Computed values

tetragonal Sc₄As₂PSe in P4/mmm, No. 123
functional: r²SCAN
volume: 20.0 Å³/atom

rhombohedral ordered Cd₀.₄Zn₀.₆S₀.₄Te₀.₆ in R3m, No. 160, neutral zinc self-interstitial (Znᵢ), supercell size: 30 atoms, reference: pure elements
functional: HSE06
defect formation energy: 1.14 eV

hexagonal LaPdP in P6₃/mmc, No. 194, palladium-site zinc (Zn(Pd)), substitution level 1/8
functional: optB88-vdW
remark: doubtful
density of states within about 0.4 eV of the Fermi level: 0.502 states/eV per atom

PtAg₃Zn₄, (110)-cut slab, around 8 angstroms thick, outermost silver swapped out for gold
functional: HSE06
calculated band gap: 0.00 eV

Cd3ZnSe2Te2 in Pmm2, In substituting for Cd (site 1 of 3), 1 in 12
functional: vdW-DF3-opt2
calculated widest gap near the Fermi level: 0.203 eV
calculated gap between filled and empty levels: 0.000 eV

orthorhombic ScTeS in Cmcm, No. 63, neutral vacant scandium site (Va(Sc)), periodic cell with 36 atoms
functional: PBEsol
density of states within about 0.4 eV of the Fermi level: 0.284 states/eV per atom

tetragonal YCu₂P₂ in P4/nmm, No. 129
functional: PBEsol+SOC
calculated band gap: 0.00 eV

baddeleyite (ZrO₂), zirconium-site zinc (Zn(Zr)), substitution level 1/8
functional: HSE06
substitution energy: 11.18 eV

ordered PtS₀.₇₅Se₁.₂₅, platinum-site bismuth (Bi(Pt)) (site 4 of 4) in a sheet, dopant: Bi, 8.33%
functional: HISS
calculated gap between filled and empty levels: 0.845 eV
net spin moment of the cell: 1 μB
largest spin moment on one atom: 0.182 μB

tetragonal VRh (101) in P4/mmm, No. 123, film thickness 4.3 Å
functional: r²SCAN
remark: doubtful: the cells may differ in a second way, such as a distortion that only some of them made, so their differences needn't come from the stated change
density of states within about 0.2 eV of the Fermi level: 1.637 states/eV per atom

monoclinic In₅GaP₄Sb₂ in Cm, No. 8
functional: MS-PBEl
calculated band gap: 0.00 eV

monoclinic GdMnSb₂O₈ in P2, No. 3
functional: PBEsol
energy of formation: -1.90 eV/atom

ZrTi2V2N5 in I4/mmm
functional: HSE06
calculated band gap: 0.00 eV

tetragonal MgPt₄PdSb in P4/mmm, No. 123, neutral vacant platinum site (Va(Pt)), periodic cell with 28 atoms
functional: optB88-vdW
density of states within about 0.4 eV of the Fermi level: 0.451 states/eV per atom

rhombohedral Sr₂IrGe in R3m, No. 160
functional: vdW-DF2
density of states within about 0.4 eV of the Fermi level: 0.763 states/eV per atom

tetragonal AuCu₄ (110) in I4/m, No. 87, film thickness 4.1 Å
functional: HSE06
calculated band gap: 0.00 eV